Compound	Space group	System	Method	Remark	Result
beta-tin selenide	-	neutral Se vacancy defect (Vac_Se), Se-rich limit	r2SCAN+rVV10	Another defect let the crystal relax to a form that is 6 meV per atom lower, so the crystal is unstable at 0 K, and these numbers are for the undistorted form	unrelaxed formation energy 2.59 eV; change of net moment 0.0 μB
CaBi6V4O20	P-1	O vacancy, site 2i at 0.06 0.81 0.42	r2SCAN with HSE06 band edges	further charges may be stable	unpaired electrons (charge +2) 0.00; unpaired electrons (charge +1) 1; unpaired electrons (charge 0) 0.00